First-principles data

Crystal	Symmetry	Case	Method	Median free path ℓ of the phonons that carry heat [nm]	Median phonon group velocity (heat-carrying modes) [km/s]	Thermal-conductivity-weighted median phonon lifetime [ps]
51R-SiC	-	at 600 kelvin	r2SCAN meta-GGA	150	6.6	15
trigonal Ta6Mg3O11	P-3m1, trigonal	at 300 kelvin	r2SCAN meta-GGA	140	3.1	48
Ni2SiO4 spinel	-	at 300 kelvin	r2SCAN+U	120	4.4	26
ZrCuSiAs-type MnLaAsO	-	at 600 kelvin	r2SCAN meta-GGA	18	2.4	7.9
monoclinic Al2Ca3P4	C2/c, monoclinic	at 300 kelvin	r2SCAN meta-GGA	24	3.6	6.1
USb2O6	C2/m	at 300 K	r2SCAN+rVV10	22	2.2	9.2
Ca2Ge	Pnma	at 600 K	r2SCAN meta-GGA	5.3	2.3	2.1
Cs2B12Cl12	R-3	at 300 K	r2SCAN meta-GGA	5.2	1.1	4.7
trigonal Ga2Mg2S5	P-3m1, trigonal	at 300 kelvin	r2SCAN+rVV10	42	2.8	15
orthorhombic LiO2	-	at 300 kelvin	r2SCAN meta-GGA	8.2	3.6	2.0
trigonal PdBiSbO6	P-31c, trigonal	at 600 kelvin	r2SCAN meta-GGA	11	2.3	5.5
orthorhombic V4YLa3O16	C222, orthorhombic	at 300 kelvin	r2SCAN meta-GGA	29	3.4	7.7
Sc2CF2	P-3m1	at 300 K	r2SCAN+rVV10	14	4.6	2.7
orthorhombic BeCdTe2	Pna2_1, orthorhombic	at 300 kelvin	r2SCAN+rVV10	240	1.8	95
rhombohedral Ba7PdB6O18	R-3, rhombohedral	at 300 kelvin	r2SCAN meta-GGA	20	2.0	9.3
2H-AlP	-	at 600 kelvin	r2SCAN meta-GGA	76	4.2	15
La15GdO24	C2	at 300 K	r2SCAN meta-GGA	92	2.6	24
ZnCrN2	Pna21	at 600 K	r2SCAN meta-GGA	97	3.3	24
trigonal Ir2Ba4O9	P-3m1, trigonal	at 300 kelvin	r2SCAN meta-GGA	13	2.3	5.7
tetragonal GaMg2AgTe4	I-42m, tetragonal	at 300 kelvin	r2SCAN+rVV10	76	1.6	46
ThRu4P12	Im-3	at 600 K	r2SCAN meta-GGA	14	3.5	5.0
Ba2ScAlSe5	Cmc21	at 300 K	r2SCAN+rVV10	22	1.8	11
orthorhombic AgYTeSe	Cmm2, orthorhombic	at 300 kelvin	r2SCAN+rVV10	16	1.7	9.1
monoclinic La2Se3	P2_1/m, monoclinic	at 300 kelvin	r2SCAN+rVV10	17	1.9	9.5